DFT results

Si2N2O in Cmc21, N on O's site, charge +1, spin 1, about Cs symmetry, nucleus: Si with 1 O at 1.62 Å and 3 N at 1.71 to 1.74 Å, 4.17 Å from the atom with the most spin, mean of 2 alike; DD-PBE0 on HSE06 geometries (remark: HSE06, which gave the structure, may spread the hole too far; the isotropic part lacks core polarization); isotropic ²⁹Si hyperfine parameter A_iso -2.05 MHz; b(²⁹Si) (A∥ = a + 2b) -0.36 MHz
gas-phase reaction Zr(OMe)3(OtBu) → Zr(OMe)2(OtBu) + OMe; a collision-limit estimate on CCSD(T)//PBE0-D3(BJ) (remark: not checked against measurements); log10 of the upper-bound first-order rate constant (s⁻¹) in the high-pressure limit at 200 °C -32.4; log10 of the upper-bound first-order rate constant (s⁻¹) in the high-pressure limit at 300 °C -23.2; log10 of the upper-bound first-order rate constant (s⁻¹) in the high-pressure limit at 400 °C -16.8
intermediate of the gas-phase addition Ta((CH3)3CN)(N(CH3)2)3 + BH3 → TaH(BH2NC(CH3)3)(N(CH3)2)3, singlet, with both the reactant and the product bonds; PW6B95-D3(BJ)//ωB97X-D3(BJ) (remark: not checked against measurements); relative enthalpy at 298 K (vs. separated reactants) -175.4 kJ mol⁻¹
clean (0001) facet of Ru, tricarbonyl(trimethylenemethane)ruthenium adsorbed on a full inhibitor layer of bis(dimethylamino)dimethylsilane (bound by SiMe2(NMe2)2 → SiC6H17N2* + ½ H2; 1.9 per nm²), less one molecule per cell,, cell footprint 1.57 nm²; rev-vdW-DF2//r²SCAN+rVV10 (remark: not checked against measurements); non-dissociative adsorption energy (negative if bound) -2.74 eV
reactant complex of the gas-phase reaction MoO2Br2 + Si(OH)2(OSiH3)2 → MoO2(OSi(OH)(OSiH3)2)Br + HBr, singlet; second reactant: a molecular model of a geminal silanol; surface modeled: silica; PBE0-D3(BJ)//ωB97X-D3(BJ) (remark: not checked against measurements); relative enthalpy at 298 K (vs. separated reactants) -41.7 kJ mol⁻¹
silicon-I, defect pair of a substitutional carbon impurity and an interstitial nitrogen atom, charge +1, Cs symmetry, local vibrational mode: the 4th highest of 5; DFT (r2SCAN); harm. freq. 581 cm-1; harmonic frequency ω with nitrogen-15 substituted for the defect's nitrogen-14 atom 580 cm-1; ω_harm (¹²C → ¹³C at the defect's C) 565 cm-1
polar orthorhombic Hf0.5Zr0.5O2 whose cation sites are 3.12% Y and 3.12% Sc, with 1.56% of the O sites vacant to compensate, σ = 0, Hf15Zr15YScO63 SQS (one configuration), homogeneous P reversal through Pbcm, O anions traversing the metal planes; r²SCAN+rVV10; mean distance moved by the anions relative to the cations 0.704 Å; effective charge of an anion over its travel -2.02 e
aqueous oxidation of the Si-H bond of Si(SiH3)3-H (a cluster model of silicon) by H2O2 with HF, microsolvated by 3 additional waters, 1 M etchant with its components preassociated, oxidation in a single step; ωB97M-V/SMD//B3LYP-D4 (remark: this method missed its lab check; B3LYP-D4 and ωB97M-V disagree, so the saddle may be misplaced; probably too high, as this functional overestimates saddles with a long O-O bond); gas-phase ΔEel part of the activation Gibbs energy at 25 °C 129.4 kJ mol⁻¹; solvation part of ΔG_act (continuum model, T = 25 °C) -5.1 kJ mol⁻¹; zero-point correction to the Gibbs free energy barrier at 25 °C -10.4 kJ mol⁻¹; finite-temperature enthalpy correction to the Gibbs free energy barrier (without ZPVE) at 25 °C 2.3 kJ mol⁻¹; entropic contribution (−TΔS‡) to the Gibbs free energy of activation at 25 °C 47.2 kJ mol⁻¹
near-interface oxygen vacancy in a-Al2O3/a-InGa3Zn2O8, 5.1 Å into the amorphous Al2O3 from interface 2, total charge 0, reaction: the O vacancy + H2 → 2 H on its cations; RPBE + transition-state theory with a kT/h prefactor (remark: one path at one site in one model; the reactants have a lower arrangement; not checked against measurements); common logarithm of the forward rate coefficient in s⁻¹, with zero-point correction, at 125 °C 3.3; common logarithm of the forward rate coefficient in s⁻¹, with zero-point correction, at 400 °C 7.5
Ir(CH2CHCH2)* on Si-terminated IrSi(011) (setting with b < a < c); rev-vdW-DF2; Bader net charge Q_ads -0.46 e; work function change upon adsorption at one adsorbate per 1.57 nm² -0.33 eV; highest harmonic wavenumber of the adsorbate 3114 cm-1
amorphous In-Ga-Zn oxide (In:Ga:Zn = 1:2:1), O atom (bonded to 2 Ga and 1 Zn; 3.51 Å from the defect) at interstitial H (charge -1; as H on metal; nearest metals Ga at 1.6 Å, Zn at 2.1 Å, Ga at 2.7 Å, Ga at 3.1 Å and Ga at 3.2 Å); LAK on r²SCAN geometries (remark: such values missed their lab check; a learned potential made the glass; usually not the lowest form at this charge; includes a lasting rearrangement of the glass); ¹⁷O quadrupole coupling constant (C_Q) 5.43 MHz
the reaction Mo((CH3)3CN)2(N(CH3)2)2* → Mo((CH3)3CN)(N(CH3)2)2* + (CH3)3CN* on Mo(110) precovered with 1.1 (CH3)3CN per nm², 1.75 nm² cell; harmonic transition-state theory on optB88-vdW//rev-vdW-DF2 (remark: the same calculation in rev-vdW-DF2 missed its lab check on clean surfaces' barriers; an adsorbed state may be short-lived; only an estimate, as no saddle converged; may be too fast, as any rise to the separated fragments isn't counted); lg(k_fwd/s⁻¹) at 200 °C 7.6; lg(k_fwd/s⁻¹) at 300 °C 8.7; lg(k_fwd/s⁻¹) at 400 °C 9.4
RuAl (ruthenium aluminide) in Pm-3m, free-standing (111) nanofilm (thickness 1.12 nm), 13-layer slab, Al-terminated on both sides; PBEsol on rescaled r²SCAN geometries (remark: not checked against measurements); energy per atom relative to the bulk crystal at 0 K (excess atoms referenced to Al metal) 0.308 eV per atom; 0 K surface excess energy per nominal area with a metallic Al reservoir for off-stoichiometric atoms 2.09 J/m²
c-ZrO2 (111) slab in vacuum (Fm-3m, 5 cation layers), in-plane lattice relaxed, with areas as cut, bare, held to its symmetry; one-shot HSE06 on r²SCAN+rVV10 orbitals and geometries (remark: not checked against measurements); ΔE_bulk of the parent phase relative to the m-phase (P21/c) 174.4 meV per cation
isolated system of one neutral lithium atom and one neutral argon atom, lowest electronic state found, unrestricted calculation; scalar-relativistic MP2 (remark: unlike r2SCAN's); twice the total spin projection (2S_z) at 0.05 Å 1; twice the total spin projection (2S_z) at 0.07 Å 1; twice the total spin projection (2S_z) at 0.125 Å 1
gas-phase reaction B(NH2)(NMe2)2 → B(NMe2)2 + NH2; a collision-limit estimate on r²SCAN-D4//PBE0-D3(BJ) (remark: not checked against measurements); log10 of the upper-bound first-order rate constant (s⁻¹) in the high-pressure limit at 200 °C -34.3; log10 of the upper-bound first-order rate constant (s⁻¹) in the high-pressure limit at 300 °C -25.0; log10 of the upper-bound first-order rate constant (s⁻¹) in the high-pressure limit at 400 °C -18.5
TiN (titanium nitride) in Fm-3m, shear plane (001), shear direction [100], remaining stresses zero; RPBE (remark: not checked against measurements); shear strain (engineering) at peak stress 28 %
C49 TiSi2 in Cmcm, r2SCAN structure, axes a < c < b; DFT-PBEsol; specific Sharvin conductance, (001) plane 0.374 ×10¹⁵ S/m²; specific Sharvin conductance, (100) plane 0.367 ×10¹⁵ S/m²; specific Sharvin conductance, (010) plane 0.227 ×10¹⁵ S/m²; specific Sharvin conductance, (110) plane 0.361 ×10¹⁵ S/m²; specific Sharvin conductance, (101) plane 0.380 ×10¹⁵ S/m²; specific Sharvin conductance, (011) plane 0.368 ×10¹⁵ S/m²
gas-phase reaction AlH2(NiPr2) → AlH2 + NiPr2; ωB97M(2)//PBE0-D3(BJ) (remark: not checked against measurements); bond dissociation enthalpy at 298 K 396.1 kJ mol⁻¹
gas-phase ion-pair formation e⁻ + ZrCl(OMe)3 → ZrCl(OMe)2⁺ + OCH3⁻ + e⁻; B2GP-PLYP-D3(BJ)//ωB97X-D3(BJ) (remark: not checked against measurements); thermochemical threshold Eth(0 K) 9.89 eV
GaAs:Ge (F-43m, N_Ge = 3.4×10²⁰ cm⁻³, 1.56% of Ga sites), neutral dopants arranged periodically, fixed undoped r2SCAN cell, without spin-orbit interaction; TASK on r²SCAN geometries (remark: the same calculation in HSE06 missed its lab check; the sampled k-points may miss some valleys); electron effective mass from the plasma frequency 0.196 m₀; intraband plasma frequency 1.55 eV
layered hexagonal (held flat) Ga0.75Sc0.25N with In on 16.7% of the cation sites, stress-free, one quasi-random Ga28Sc12In8N48 cell; DFT-PBEsol (remark: not checked against measurements); unit-cell edge length a 3.483 Å; unit-cell edge c 4.635 Å
Pca2_1 HfO2 (110) slab in vacuum (8 cation layers), polar axis ∥ c, double-sided H2O adsorption at 4 per 36 Å² per face; one-shot HSE06 on r²SCAN+rVV10 orbitals and geometries (remark: not checked against measurements); energy above the monoclinic bulk (space group P21/c), with H2O referenced to the free molecule at 0 K -68.6 meV per cation; ΔE_bulk of the parent phase relative to the m-phase (P21/c) 71.9 meV per cation
a-InGaZnO (In:Ga:Zn = 1:1:2), Ga atom (bonded to 4 O; 3.45 Å from the defect) at interstitial H (charge -1; as a hydroxyl; nearest metals Zn at 2.5 Å, Zn at 2.6 Å, Ga at 2.9 Å, In at 3.4 Å and Ga at 3.5 Å); DFT (r2SCAN) (remark: not checked against measurements; a learned potential made the glass; metals trap two of the electrons, and in HSE06 such forms are almost never as stable as charge +1; without the cell's charged background, about 0.2 eV higher per unit of positive charge; with the core hole its sign may differ); ΔEB(Ga 1s, initial state) with respect to the pristine-film Ga average -0.26 eV; change in the atom's initial-state Ga 1s binding energy on introducing the defect 0.10 eV
clean (111) facet of Cu, reaction CoCp2 → Co(C5H5)* + C5H5* (CoCp2 = bis(cyclopentadienyl)cobalt) at a full inhibitor layer of aniline (bound by aniline → C6H6N* + ½ H2; 5.4 per nm²), less one molecule per cell,, surface cell area 1.48 nm², p = 10 Pa; transition-state theory on r²SCAN+rVV10 (remark: not checked against measurements; a surface atom is drawn up, over an unknown barrier; from a constrained structure, not a true saddle; the final products' energy is unknown; with estimated vibrations); log10 of the net rate per site in s⁻¹ at 150 °C, ignoring competing reactions -36.7; log10 of the net rate per site in s⁻¹ at 250 °C, ignoring competing reactions -29.7; log10 of the net rate per site in s⁻¹ at 350 °C, ignoring competing reactions -24.9
IrCl(CO)3* + Si* → Ir(CO)3* + SiCl* on Ir(111); RPBE//rev-vdW-DF2; activation barrier from reactants adsorbed at infinite separation 0.34 eV
Si(C2H4NO2)2(OH)4²⁻ ion in water solution, octahedral, singlet, ligand bound by 2 amine N; ligand, in any protonation state: glycinate; B3LYP-D4/C-PCM with 12 explicit outer waters; average Si–N(amino) bond distance 2.018 Å; average Si–OH bond length 1.756 Å; number of H-bonds donated by the solute to the outer waters 2; H-bond count with outer waters (solute as acceptor) 11
ScAl7N8 in Cm, interstitial molybdenum atom, atomically ordered alloy, growth limit most favourable to defect formation, molybdenum chemical potential of 0 eV measured from the element; r²SCAN with HSE06 band edges (remark: a lower state may be missing; not checked against measurements); ΔEf(q = +1) with the Fermi energy at the VBM 4.46 eV; ΔEf(q = 0) with the Fermi energy at the VBM 8.52 eV
gaseous ZrF(NMe2)2, name: bis(dimethylamido)fluorozirconium; ωB97M-V//ωB97X-D3(BJ); cation relaxation energy (E_relaxed − E_neutral geometry) -0.14 eV; ΔE for anion relaxation from the neutral equilibrium structure -0.04 eV
wurtzite gallium nitride in P63mc, interstitial copper atom, ground-state configuration in each charge state; DD-r²SCAN (remark: not checked against measurements); defect relaxation volume in charge state +1 at EF = E_VBM 10.6 Å³; relaxation volume (charge state +1, electron reservoir at the CBM) 16.6 Å³; slope of defect formation energy vs. (001) biaxial tensile strain, charge state +1, Fermi level at VBM -248 meV/%; strain derivative of the defect formation energy under uniaxial tension along [100], charge state +1, Fermi level at the VBM -83 meV/%
C11b MoSi2(110)/N/C11b MoSi2(110) junction with 7.1 N atoms/nm², stack given from the bottom upwards, close-packed rows aligned; DFT (r2SCAN) (remark: an idealized interface); q_Bader(N), interlayer average -2.24 e; nearest-neighbour N–Si spacing (minimum) 1.72 Å; nearest-neighbour N–Mo spacing (minimum) 2.11 Å
reaction of SiCl4 with SiH4 to form SiH3SiCl3 and HCl in the gas phase; r²SCAN-D4//ωB97X-D3(BJ) (remark: not checked against measurements); molar reaction enthalpy ΔrH at T = 298 K 85.6 kJ mol⁻¹